With r2SCAN, we obtain for In4NiCuCa2 [Amm2] a mean atomic volume of 21.7 Å^3/atom.
Calculations on NaCuC2 [P4/mmm] (-2% biaxial strain in the (110) plane) with vdW-DF-cx yield an E_strain of 11.44 meV/atom and a mean in-plane stress σ∥ (positive = tensile) of -5.481 GPa.